First-principles data

Ge4Se3S (P-1), B incorporated on the S sublattice, ordered phase of the alloy
functional: DD-RSH-CAM
remark: a charge may not be stable; a further charge may be stable
highest stable charge: 3 e

Mg3CdTe4 (P-43m), Ge incorporated on the Te sublattice, ordered phase of the alloy
functional: hybrid DFT (HSE06)
remark: a further charge may be stable
highest stable charge: 4 e
lowest stable charge: -2 e